First-principles data

formula	symmetry	system	method	result
Cr3Si-type SnMo₃	-	molybdenum-site gold (AuMo), 1 out of 24	rev-vdW-DF2	DOS within ~0.4 eV of EF 0.615 states/eV per atom
AlCuAg₂Sc₄	R-3m	neutral copper antisite on the aluminum site (CuAl), supercell of 32 atoms	hybrid DFT (HSE06)	DOS within ~0.4 eV of EF 0.565 states/eV per atom
Al₅Ag₂	I4/mmm	-	r²SCAN+rVV10	DOS within ~0.4 eV of EF 0.338 states/eV per atom
ScAu2Zn	Fm-3m	-	BEEF-vdW	DOS within ~0.4 eV of EF 0.542 states/eV per atom
Au₄Ti	C2/m	gold-site nickel (NiAu), 1 out of 24	DFT (r2SCAN)	DOS within ~0.4 eV of EF 0.526 states/eV per atom
Sn₃Ru₈FeSc₆	Cm	middle pair	r²SCAN+rVV10	DOS within ~0.4 eV of EF 0.565 states/eV per atom; spin polarisation near the Fermi level -7.86 %; net spin magnetization integrated over the cell 4.781 μB; maximum local spin moment 2.822 μB
L21 Co₂MnSi	-	cobalt-site palladium (PdCo), 1 out of 16	hybrid DFT (HSE06)	DOS within ~0.4 eV of EF 0.252 states/eV per atom; spin polarisation near the Fermi level 26.14 %; net spin magnetization integrated over the cell 41.33 μB; maximum local spin moment 3.539 μB
TaWS3Se	-	Cl substituting for S (site 1 of 3) in a sheet, 1 in 18	DFT-LDA	DOS within ~0.4 eV of EF 0.377 states/eV per atom
SnSi4Ge5	R3m	-	TM	DOS within ~0.4 eV of EF 0.083 states/eV per atom
Hf₂Se₃	R-3	-	rSCAN	DOS within ~0.4 eV of EF 0.391 states/eV per atom
Nb3Ru4In	R-3m	Co substituting for Ru (next to 1 In, 7 Nb and 6 Ru), 1 in 16	r²SCAN+rVV10+SOC	DOS within ~0.4 eV of EF 0.702 states/eV per atom
SnPd₄	Fdd2	neutral palladium antisite on the tin site (PdSn), supercell of 30 atoms	DFT (PBEsol)	DOS within ~0.4 eV of EF 0.830 states/eV per atom